| Compound | Case | Theory | Atoms-in-molecules (AIM) charge on Cu [e] | Site-projected moment of Cu (Hirshfeld scheme) [μB] | Total spin magnetic moment [μB] | Shortest Cu–N distance d_min [angstrom] | Shortest Cu–B distance d_min [angstrom] |
|---|---|---|---|---|---|---|---|
| one Cu atom on free-standing monolayer h-BN with a six-atom hole (one ring) | adsorbed state, relaxed | r2SCAN+rVV10 | 0.44 | 0.43 | 1 | 1.96 | 2.00 |